First-principles data

[r²SCAN+rVV10] H-covered 2×1 reconstruction of diamond(001), neutral As atom on C's site, lateral cell area of 1.01 nm² (remark: a carrier lies partly on the slab's underside; includes a rearrangement of the surface): q(As) from Bader partitioning, first atomic layer = 0.89 e, q_Bader(As), second atomic layer = 0.89 e, Bader charge of the As atom (in the top atomic layer, without that site's H) = 0.77 e
[hybrid DFT (HSE06)] Ge, C-vacancy complex, at the measured lattice, charge -1, spin 1/2, about Cs symmetry, nucleus: Ge with 4 Ge at 2.45 to 2.46 Å, 5.81 Å from the atom with the most spin (remark: sensitive to the k-mesh; the isotropic part lacks core polarization): isotropic ⁷³Ge hyperfine constant = -3.04 MHz, ⁷³Ge axial hyperfine parameter b (defined by A∥ = a + 2b) = -0.79 MHz
[RPBE ΔSCF on r²SCAN+rVV10 geometries] bare Mo(110), Co atom (in C11H10Co2O5; bonded to 4 C and Co, and to 2 Mo of the surface) of the adsorbed product of the step CCTBA → CO* + C11H10Co2O5* (CCTBA dissociates at its Co-C bond), coverage 0.89 per nm² (remark: not checked against measurements; the product may have lower forms; less sure for a transition metal in a compound): core-level Co 2p3/2 binding-energy shift (relative to Co bonded to 5 C and Co in gaseous CCTBA, after adding the adsorbate-free surface's work function) = -3.28 eV
[RPBE-D3(0) on r²SCAN+rVV10 geometries] free-standing 1H-WSe2 monolayer with one top-face Se monovacancy and a single Ar atom on the sheet (remark: r2SCAN+rVV10 missed its lab check on the few such cases measured; new bonds form within the sheet; an electronic state is unsure): E(in-pore minimum) − E(sheet) − E(free gas) = 2.89 eV
[PBEsol on HSE06 geometries] β-Si3N4 in P63/m, Cd on Si's site, charge 0, spin 1, about Cs symmetry, nucleus: Si with 4 N at 1.72 to 1.73 Å, 1.73 Å from the atom with the most spin (remark: the isotropic part lacks core polarization): Si-29 contact hyperfine constant = 10.1 MHz, silicon-29 dipolar hyperfine coupling constant (A∥ − A_iso)/2 = -0.15 MHz
[harmonic transition-state theory on RPBE//rev-vdW-DF2] reaction Cu(P(CH3)3)(Cp)* → Cu(P(CH3)3)* + (Cp)* on Al-terminated θ-CuAl2(001) precovered with 21.9 Cu per nm², lateral cell area: 1.83 nm² (remark: an adsorbate's ring lies on the surface, and has nearly left its metal; it may split as it lands; the layer has a lower arrangement that the search missed; the saddle has no imaginary mode on a rigid slab; the layer is metastable; may be too fast, as any rise to the separated fragments isn't counted): 200 °C forward rate constant, log10(k/s⁻¹) = 12.1, 300 °C forward rate constant, log10(k/s⁻¹) = 12.1, 400 °C forward rate constant, log10(k/s⁻¹) = 12.2
[B3LYP-D4/C-PCM] the second transition state in the aqueous cleavage of the Si-Si bond of Si(OH)3-SiH2BH3⁻ (a cluster model of boron-doped silicon) by HF2⁻, 3 further explicit waters, etchant at 1 mol/L, associative path; at this point: Si-Si breaks and H transfer (remark: continuum solvation is poor at so high a charge): Si–Si distance to the leaving group = 3.289 Å, unsigned wavenumber of the imaginary mode = 137 1/cm
[r²SCAN+rVV10] BF3 adsorbed on bare Cu(100), coverage 0.99 per nm², intact (remark: this method missed its lab check): adsorption energy (negative if bound) = -0.29 eV
[HSE06-D3(BJ)//r²SCAN+rVV10] (0001) surface of AlN, hydrogen-terminated away from the reaction site, reaction Ga(C2H5)3(g) + NH2* → NH(Ga(C2H5)2)* + C2H6(g) (exchange with a surface group; the two bonds swap partners) at a surface Al atom, 3/4 ML H, with an H-terminated Al neighbour, 1.00 nm² supercell (remark: not checked against measurements; a higher saddle may lie on the way; a lower path may exist; the saddle covers only a later part of the step; the saddle covers only part of the step; the saddle may be that of another motion; the surface rearranged as it relaxed): ΔE‡_rev (referenced to an intermediate) = 1.94 eV
[DFT (r2SCAN)] diffusion of P along the coincidence interface between Cu(111) and N-terminated TiN(111), 4:3 lattice match, 30° rotation, strains of -2.4% and -2.4% in TiN (remark: this method missed its lab check; an idealized interface): E(substitutional P) − E(most stable P state there) = 0.00 eV, relative energy of the substitutional P–vacancy pair on Cu sites, referenced to the most stable P state there = 0.12 eV, energy of interstitial or interstitialcy P above the most favourable P configuration there = 2.16 eV
[HSE06-D3(BJ)//r²SCAN+rVV10] (0001) surface of GaN with an Cl : top-Ga ratio of 3 : 4, etch step *GaCl2 + *N + HF(g) + H2O(g) → *GaCl2-F + *N-H + H2O(g), where F is shared with Ga (HF splitting its H-F bond over GaCl2 and N, with H2O as the proton's relay), A = 1.05 nm² per surface cell (remark: not checked against measurements; a higher saddle may lie on the way; other bonds change too; the polar slab has an unscreened field; the saddle covers only a later part of the step): reaction barrier with respect to the adsorbed reactant = 2.39 eV, apparent activation barrier relative to the separated reactants = 0.88 eV
[rev-vdW-DF2] CHCHCHCHCH(a) → CHCHCHCHC(a) + H(a) on the Pt(111) facet (remark: not checked against measurements): ΔE_r (each adsorbed species calculated separately) = -0.10 eV
[RPBE//r²SCAN+rVV10] low quartz SiO2(0001) with 9.7 F per square nanometre plus 1.4 adsorbed HF per square nanometre, reaction HF(g) → HF(surface, split or whole), A = 1.44 nm² per surface cell (remark: not checked against measurements; a rebuilt layer, which a real surface needn't reach): mean energy of reaction for building up this coverage from zero = -0.29 eV, interval-averaged reaction energy (coverage from 0.7/nm² to the current coverage) = -0.33 eV
[DFT (PBEsol)] polar orthorhombic Hf0.5Zr0.5O2 (space group 29) with cation-site Ba at 3.12% and compensating O vacancies on 1.56% of the O sublattice, epitaxially strained to the (111) plane of the polar phase at +3% biaxial strain, in its own lowest-energy orientation, single Zr16Hf15BaO63 SQS (remark: not checked against measurements): calculated band gap (counting any defect levels) = 3.76 eV
[RPBE//rev-vdW-DF2] CHCCH(CH)O/Ir(100) (remark: the same calculation in rev-vdW-DF2 missed its lab check): ΔE_form with CH4, H2O and H2 gases as the energy reference = 5.81 eV
[ωB97X-D3(BJ)] protolytic ligand substitution of NbI5(g) with HN(CH3)2(g) that produces Nb(N(CH3)2)I4(g) and releases HI(g): molar entropy of the transition structure for elementary step 2 of 2 on the singlet PES relative to the separated reactants (298 K, 1 bar) = -169.0 J/(mol K), change in zero-point energy from the free reactants to the transition state of step 2 of 2 on the singlet surface = -10.7 kJ mol⁻¹